DFT results

HSE06 run on HfO2/SiO2 on Si(001) (model 2), O atom (bonded to 2 Si at 1.64 to 1.65 Å with an angle of 149°; 1.7 Å from the defect's centre; at the Si/SiO2 interface at the channel's upper face) at a Si dangling bond (backed by two Si and one O) (charge 0; spin moment 1 μB; 0.6 Å into the Si from the Si/SiO2 interface at the channel's upper face) in a stack (remark: one small model of the interface) finished: ground-state IAO charge of O = -0.89 e
scalar-relativistic r2SCAN run on Li–Ca pair (neutral atoms, isolated), most stable electronic state found finished: HOMO level at 0.7 Å separation = -2.68 eV, HOMO level at 0.8 Å separation = -4.02 eV, HOMO level at 0.9 Å separation = -3.89 eV, HOMO level at 1 Å separation = -3.78 eV, HOMO level at 1.1 Å separation = -2.65 eV, HOMO level at 1.2 Å separation = -2.73 eV
PBE0-D3(BJ) run on gas-phase reaction Mg(NHMe)2 → MgH(NHMe) + HN=CH2 finished: absolute wavenumber of the transition state's imaginary normal mode = 377 cm^-1, C-H distance of the breaking bond at the TS = 1.966 Å, Mg-N distance of the breaking bond at the TS = 2.122 Å, internuclear distance of the partially formed Mg-H bond in the activated complex = 1.803 Å
r2SCAN run on InGaZnO4 (amorphous, low density, 4.75 g/cm³), H on metal at an O vacancy holding two H (charge 0) (remark: such values missed their lab check, which had only other elements; a learned potential made the glass) finished: arithmetic mean of the ²H C_Q magnitudes at 16 sites = 0.062 MHz, unsigned quadrupolar coupling C_Q of the ²H nucleus, lowest value among 16 sites = 0.030 MHz, magnitude of the ²H NQCC C_Q, highest of 16 sites = 0.095 MHz, spread (1 s.d.) in the absolute value of the nuclear quadrupole coupling constant C_Q of ²H among 16 sites = 0.019 MHz, size of the quadrupole coupling C_Q of ²H (mean over the 3 sites where it's bonded to 1 Ga and 1 Zn) = 0.076 MHz, size of the quadrupole coupling C_Q of ²H (mean over the 3 sites where it's bonded to 1 In and 1 Zn) = 0.055 MHz